Within HSE06 + one-dimensional multiphonon theory, a nitrogen atom occupying an oxygen lattice site in c-indium sesquioxide (N↑ − N↓ equivalent to 1 μB at q = +2 and 0 μB at q = +1) (remark: one charge is never the lowest (negative U); other routes probably dominate; such values missed their lab check badly, and real capture can be far faster) is found to have a direct multiphonon capture cross-section at 300 K (electron capture at charge +2) of 1.3e-16 cm², a direct multiphonon capture cross-section at 150 K (electron capture at charge +2) of 2.8e-16 cm², a direct multiphonon capture cross-section at 450 K (electron capture at charge +2) of 8.5e-17 cm², a direct multiphonon capture coefficient at 300 K (electron capture at charge +2) of 3.4e-09 cm³/s and an activation energy of the capture cross-section near 300 K (electron capture at charge +2) of -0.03 eV.

A rhodium atom occupying a gallium lattice site in gallium(III) phosphide (GaP) (N↑ − N↓ equivalent to 2 μB at q = 0 and 3 μB at q = -1, higher-lying local minimum at q = 0) was studied in HSE06 + one-dimensional multiphonon theory (remark: from an extrapolated curve; other routes probably dominate; such values missed their lab check badly, and real capture can be far faster), where its direct multiphonon capture cross-section at 300 K (hole capture at charge -1) equals 2.2e-22 cm², its direct multiphonon capture cross-section at 150 K (hole capture at charge -1) equals 1.2e-24 cm², its direct multiphonon capture cross-section at 450 K (hole capture at charge -1) equals 1.1e-20 cm², its direct multiphonon capture coefficient at 300 K (hole capture at charge -1) equals 3.1e-15 cm³/s and its activation energy of the capture cross-section near 300 K (hole capture at charge -1) equals 0.24 eV.

Platinum in an interstitial position in gallium(III) arsenide (GaAs) (N↑ − N↓ equivalent to 1 μB at q = +1 and 0 μB at q = 0) was studied in HSE06 + one-dimensional multiphonon theory (remark: from an extrapolated curve; near or past the s-wave limit, so it only shows fast capture; such values missed their lab check badly, and real capture can be far faster), where its direct multiphonon capture cross-section at 300 K (hole capture at charge 0) equals 1.8e-13 cm², its direct multiphonon capture cross-section at 150 K (hole capture at charge 0) equals 2.9e-13 cm², its direct multiphonon capture cross-section at 450 K (hole capture at charge 0) equals 1.2e-13 cm², its direct multiphonon capture coefficient at 300 K (hole capture at charge 0) equals 2.7e-06 cm³/s and its activation energy of the capture cross-section near 300 K (hole capture at charge 0) equals -0.02 eV.

Within r2SCAN + one-dimensional multiphonon theory with HSE06 coupling, the lithium–sulfur complex (Li_Ga–S_N) in gallium(III) nitride (GaN) (N↑ − N↓ equivalent to 2 μB at q = +1 and 1 μB at q = 0) (remark: one charge would lose its carrier to a band; from an extrapolated curve; such values missed their lab check badly, and real capture can be far faster) is found to have a direct multiphonon capture cross-section at 300 K (hole capture at charge 0) of 2.8e-16 cm².